Rb₃Er₂Cl₉ (P3̄m1) | r2SCAN+rVV10 (remark: 4f moments left out) | net magnetic moment μ: 0.00 μB per atom
Ba₃O₂ (P4/nmm) | r2SCAN+rVV10 (remark: the magnetic order is undecided) | net magnetic moment μ: 0.03 μB per atom
Ra₅ThAu₂Hg₂ (P4/mmm) | GGA-PBEsol | net magnetic moment μ: 0.00 μB per atom
CsCl-type PdCu | r²SCAN | net magnetic moment μ: 0.00 μB per atom
NaBa₄Be₂Ti₂B₆O₁₈Cl₃ (P4₂nm) | GGA-PBEsol | net magnetic moment μ: 0.00 μB per atom
Ti₅O₈ (Cm) | r²SCAN | net magnetic moment μ: 0.00 μB per atom
Nb8CuCd (P4mm) | r²SCAN | net magnetic moment μ: 0.00 μB per atom
Y₃Ni₂Be₂Si₄ (Immm) | r²SCAN | net magnetic moment μ: 0.00 μB per atom
Ag₂Mg₂Fe(AsO₄)₃ (C2/c) | r2SCAN+U | net magnetic moment μ: 0.00 μB per atom
LiTcO2 (R-3m) | SCAN | net magnetic moment μ: 0.00 μB per atom
Hf₂TiPt₃Zn₃ (P6₃/mmc) | r²SCAN (remark: the magnetic order is undecided) | net magnetic moment μ: 0.00 μB per atom
WAs₆O₁₂ (R3̄) | r²SCAN | net magnetic moment μ: 0.00 μB per atom
Ta₂V₄O₉ (P3c1) | r2SCANh | net magnetic moment μ: 0.00 μB per atom
indium antimony telluride (In₃SbTe₂) (Immm) | r²SCAN | net magnetic moment μ: 0.00 μB per atom
In₂Ga₂GeSiAs₃P (Cm) | r2SCAN+rVV10 | net magnetic moment μ: 0.00 μB per atom
InSbTe (P3̄m1) | r2SCAN+rVV10 | net magnetic moment μ: 0.00 μB per atom